Computed values

DFT-PBEsol gives K₂Li₈TaNbO₁₀ in P1 an average nearest-neighbor distance around Ta (CN = 5) of 1.970 Å.

DFT-PBEsol predicts that Ta₃W₃C₅ in Cm has an average nearest-neighbor distance around Ta (CN = 5) of 2.186 Å.

DFT-PBE predicts that Ta₃NbO₁₀ in Pm has an average nearest-neighbor distance around Ta (CN = 5) of 1.937 Å and an average nearest-neighbor distance around Nb (CN = 5) of 1.937 Å.

DFT-PBE predicts that TaNb₃O₁₀ in Pm has an average nearest-neighbor distance around Ta (CN = 5) of 1.940 Å and an average nearest-neighbor distance around Nb (CN = 5) of 1.939 Å.